DFT results

crystal; space group; functional; largest local spin magnetic moment μ_spin [Bohr magnetons]
TiVNbHfO₈; Pmmm, #47; HSE06 hybrid DFT; 1.429